Calculated properties

SnF4(001) surface, reaction Sn(C2H5)2* + 2 F* → Sn vacancy + SnF2(C2H5)2(g) at a top Sn atom (originally bonded to 6 F), 1.65 nm² supercell
functional: ωB97M-V//r²SCAN+rVV10
remark: not checked against measurements; a state may be metastable
energy required for desorption of the etch product: 3.46 eV

single-layer GaSe topped by a parallel MgBr2 monolayer that slides to take the stacking sequence from AbbA BcA to AbbA CaB, site order bottom to top, uppercase = anion, coherently strained layers
functional: optB86b-vdW
remark: not checked against measurements; sensitive to the choice of valence shells
interlayer binding energy (in AbbA BcA stacking): 16.94 meV/Å²
sliding energy barrier out of the AbbA BcA stacking: 12.23 meV per unit cell
sliding barrier per area (out of AbbA BcA stacking): 0.983 meV/Å²
interlayer slip barrier from AbbA CaB stacking: 11.79 meV per unit cell
peak interlayer shear stress (out of AbbA BcA stacking): 221 MPa